Calculated properties

Experiment gives PtIn2 (Fm-3m) a = 6.35 Å (C1 (fluorite or antifluorite type)) and a density of 10.94 g/cm³ (damiaoite). Within DFT-PBE, PtIn2 [Fm-3m] is found to have a unit cell dimension a of 6.479 Å, a theoretical density of 10.37 g cm⁻³ and an average nearest-neighbour interatomic distance of 2.806 Å.
A two-dimensional crystal of GeSc<sub>2</sub>S<sub>2</sub>Te<sub>2</sub> was studied in DFT-PBEsol, where its unit cell dimension a equals 3.816 Å, its average nearest-neighbour interatomic distance equals 2.643 Å, its vertical height h between the lowest and highest atoms equals 9.875 Å, its min. Te–1NN distance equals 2.699 Å and its d<sub>max</sub> from Te to its first coordination shell equals 3.155 Å.
Experimentally, Ta2O5 (phase not stated) has a density of 8.2 g/cm³ (given as specific gravity). tantalum(V) oxide [Cm, no. 8] was studied in DFT (LDA), where its unit cell dimension a equals 12.57 Å, its length of lattice vector b equals 6.909 Å, its lattice parameter c equals 7.123 Å, its theoretical density equals 8.383 g cm⁻³, its average nearest-neighbour interatomic distance equals 1.932 Å and its angle between the a and c axes of the conventional cell equals 121.9 deg.
When unstrained Ir (cubic, Fm-3m) is measured, the density is 22.5 g/cm³. hcp iridium [P6<sub>3</sub>/mmc, no. 194] ((0001) biaxial strain, ε = -1%) was studied in DFT-PBE, where its unit cell dimension a equals 2.722 Å, its lattice parameter c equals 4.497 Å, its theoretical density equals 22.13 g cm⁻³, its average nearest-neighbour interatomic distance equals 2.722 Å, its min. Ir–1NN distance equals 2.722 Å and its d<sub>max</sub> from Ir to its first coordination shell equals 2.743 Å.